First-principles data

BaAg₅In [I4̄m2] by r²SCAN → bare conduction-electron plasma energy E_p 4.19 eV, plasmonic quality factor −ε_1/ε_2 at 633 nm 1.1, percentage of solar radiation absorbed by an opaque slab 31 %, visible light transmittance of a 10 nm film 35 %, bandwidth of hyperbolic dispersion 0.00 eV, absorptive part ε_2 of the interband dielectric function averaged from 800 to 2500 nm 47
Tm₂Mo₃Si₄ [P2₁/c] by r²SCAN → bare conduction-electron plasma energy E_p 1.53 eV, minimum Drude plasma frequency over polarization directions 1.41 eV, ħω of the lowest plasmon 19.56 eV, percentage of solar radiation absorbed by an opaque slab 48 %, visible light transmittance of a 10 nm film 24 %, bandwidth of hyperbolic dispersion 0.00 eV
Fe3Co [Cmmm] by r²SCAN → bare conduction-electron plasma energy E_p 6.46 eV, minimum Drude plasma frequency over polarization directions 6.27 eV, ħω of the lowest plasmon 7.07 eV, plasmonic quality factor −ε_1/ε_2 at 633 nm 0.22, percentage of solar radiation absorbed by an opaque slab 37 %, visible light transmittance of a 10 nm film 25 %
Ca₃Pd₈Pt [R3̄m] by r²SCAN → bare conduction-electron plasma energy E_p 3.17 eV, minimum Drude plasma frequency over polarization directions 2.46 eV, ħω of the lowest plasmon 8.84 eV, plasmonic quality factor −ε_1/ε_2 at 633 nm 0.47, percentage of solar radiation absorbed by an opaque slab 37 %, visible light transmittance of a 10 nm film 27 %
Pd₃AuBi₂Sb₆ [R3̄] by r²SCAN → bare conduction-electron plasma energy E_p 3.38 eV, ħω of the lowest plasmon 15.37 eV, plasmonic quality factor −ε_1/ε_2 at 633 nm 0.09, percentage of solar radiation absorbed by an opaque slab 36 %, visible light transmittance of a 10 nm film 13 %, bandwidth of hyperbolic dispersion 0.00 eV
Ta₂Mn₃Si [P6₃/mmc] by r²SCAN → bare conduction-electron plasma energy E_p 2.52 eV, minimum Drude plasma frequency over polarization directions 2.36 eV, ħω of the lowest plasmon 21.44 eV, percentage of solar radiation absorbed by an opaque slab 39 %, visible light transmittance of a 10 nm film 17 %, bandwidth of hyperbolic dispersion 0.00 eV
La₂Rh₅Zn₂Sn [P4/mbm] by r²SCAN → bare conduction-electron plasma energy E_p 3.78 eV, minimum Drude plasma frequency over polarization directions 3.03 eV, ħω of the lowest plasmon 11.35 eV, percentage of solar radiation absorbed by an opaque slab 46 %, visible light transmittance of a 10 nm film 25 %, bandwidth of hyperbolic dispersion 0.00 eV
Mg₅Ag₄Bi [P4/mmm] by r²SCAN → bare conduction-electron plasma energy E_p 6.54 eV, minimum Drude plasma frequency over polarization directions 5.42 eV, ħω of the lowest plasmon 9.60 eV, plasmonic quality factor −ε_1/ε_2 at 633 nm 1.5, percentage of solar radiation absorbed by an opaque slab 17 %, visible light transmittance of a 10 nm film 24 %
CaAu₄Ga₂Sn [R3̄m] by r²SCAN → bare conduction-electron plasma energy E_p 5.74 eV, minimum Drude plasma frequency over polarization directions 2.64 eV, ħω of the lowest plasmon 12.09 eV, plasmonic quality factor −ε_1/ε_2 at 633 nm 0.81, percentage of solar radiation absorbed by an opaque slab 26 %, visible light transmittance of a 10 nm film 18 %
La₃YAg₂ [Pmc2₁] by r²SCAN → bare conduction-electron plasma energy E_p 2.36 eV, minimum Drude plasma frequency over polarization directions 1.91 eV, ħω of the lowest plasmon 11.04 eV, plasmonic quality factor −ε_1/ε_2 at 633 nm 0.38, percentage of solar radiation absorbed by an opaque slab 39 %, visible light transmittance of a 10 nm film 27 %
Sb2Se [Cmm2] by r2SCAN+rVV10 → bare conduction-electron plasma energy E_p 5.64 eV, minimum Drude plasma frequency over polarization directions 4.05 eV, ħω of the lowest plasmon 16.29 eV, plasmonic quality factor −ε_1/ε_2 at 633 nm 0.13, percentage of solar radiation absorbed by an opaque slab 31 %, visible light transmittance of a 10 nm film 15 %
Ba₂Zn [I4/mmm] by r2SCAN+rVV10 → bare conduction-electron plasma energy E_p 3.59 eV, minimum Drude plasma frequency over polarization directions 3.10 eV, ħω of the lowest plasmon 7.58 eV, plasmonic quality factor −ε_1/ε_2 at 633 nm 0.69, percentage of solar radiation absorbed by an opaque slab 43 %, visible light transmittance of a 10 nm film 46 %
TiTa₅C₆ [C2/m] by r²SCAN → bare conduction-electron plasma energy E_p 7.20 eV, minimum Drude plasma frequency over polarization directions 6.99 eV, ħω of the lowest plasmon 23.97 eV, plasmonic quality factor −ε_1/ε_2 at 633 nm 0.63, percentage of solar radiation absorbed by an opaque slab 36 %, visible light transmittance of a 10 nm film 49 %
Ag4Au5 [I4/mmm] by r²SCAN → bare conduction-electron plasma energy E_p 7.44 eV, minimum Drude plasma frequency over polarization directions 7.36 eV, plasmonic quality factor −ε_1/ε_2 at 633 nm 6.3, percentage of solar radiation absorbed by an opaque slab 17 %, visible light transmittance of a 10 nm film 63 %, bandwidth of hyperbolic dispersion 0.00 eV
Y2Rh2Zn3 [C2/m] by r²SCAN → bare conduction-electron plasma energy E_p 3.89 eV, minimum Drude plasma frequency over polarization directions 3.44 eV, ħω of the lowest plasmon 12.91 eV, plasmonic quality factor −ε_1/ε_2 at 633 nm 0.28, percentage of solar radiation absorbed by an opaque slab 40 %, visible light transmittance of a 10 nm film 30 %
ordered MgRuSn₀.₅Ge₀.₅ [P4mm] by r²SCAN → bare conduction-electron plasma energy E_p 2.59 eV, minimum Drude plasma frequency over polarization directions 1.07 eV, ħω of the lowest plasmon 17.66 eV, plasmonic quality factor −ε_1/ε_2 at 633 nm 0.04, percentage of solar radiation absorbed by an opaque slab 49 %, visible light transmittance of a 10 nm film 28 %
ordered Sr₀.₅Ca₀.₅Ge₂ [Immm] by r²SCAN → bare conduction-electron plasma energy E_p 5.30 eV, minimum Drude plasma frequency over polarization directions 3.67 eV, ħω of the lowest plasmon 12.94 eV, plasmonic quality factor −ε_1/ε_2 at 633 nm 0.01, percentage of solar radiation absorbed by an opaque slab 45 %, visible light transmittance of a 10 nm film 38 %
Hf₆PtAl₂ [P6̄2m] by r²SCAN → bare conduction-electron plasma energy E_p 3.84 eV, minimum Drude plasma frequency over polarization directions 1.83 eV, ħω of the lowest plasmon 16.09 eV, percentage of solar radiation absorbed by an opaque slab 45 %, visible light transmittance of a 10 nm film 21 %, bandwidth of hyperbolic dispersion 0.00 eV
Mn₇Co [Im3̄m] by r²SCAN → bare conduction-electron plasma energy E_p 4.24 eV, ħω of the lowest plasmon 15.31 eV, percentage of solar radiation absorbed by an opaque slab 48 %, visible light transmittance of a 10 nm film 33 %, absorptive part ε_2 of the interband dielectric function averaged from 800 to 2500 nm 23
Y₄PdSn₃ [Pmm2] by r²SCAN → bare conduction-electron plasma energy E_p 2.69 eV, minimum Drude plasma frequency over polarization directions 1.72 eV, ħω of the lowest plasmon 13.22 eV, percentage of solar radiation absorbed by an opaque slab 50 %, visible light transmittance of a 10 nm film 36 %, bandwidth of hyperbolic dispersion 0.00 eV
CaIr3Si2 [Imma] by r²SCAN → bare conduction-electron plasma energy E_p 4.50 eV, minimum Drude plasma frequency over polarization directions 2.41 eV, plasmonic quality factor −ε_1/ε_2 at 633 nm 0.05, percentage of solar radiation absorbed by an opaque slab 43 %, visible light transmittance of a 10 nm film 39 %, absorptive part ε_2 of the interband dielectric function averaged from 800 to 2500 nm 26
BaZn₉Al₂ [I4₁/amd] by r²SCAN → bare conduction-electron plasma energy E_p 4.28 eV, minimum Drude plasma frequency over polarization directions 3.86 eV, ħω of the lowest plasmon 11.72 eV, plasmonic quality factor −ε_1/ε_2 at 633 nm 0.55, percentage of solar radiation absorbed by an opaque slab 27 %, visible light transmittance of a 10 nm film 12 %
Zr₂TaMo₃ [R3̄m] by r²SCAN → bare conduction-electron plasma energy E_p 4.57 eV, minimum Drude plasma frequency over polarization directions 4.05 eV, ħω of the lowest plasmon 10.15 eV, percentage of solar radiation absorbed by an opaque slab 36 %, visible light transmittance of a 10 nm film 11 %, bandwidth of hyperbolic dispersion 0.00 eV
LaSn₂Bi₂ [Cmcm] by r2SCAN+rVV10 → bare conduction-electron plasma energy E_p 5.03 eV, minimum Drude plasma frequency over polarization directions 3.87 eV, ħω of the lowest plasmon 13.81 eV, plasmonic quality factor −ε_1/ε_2 at 633 nm 0.69, percentage of solar radiation absorbed by an opaque slab 27 %, visible light transmittance of a 10 nm film 17 %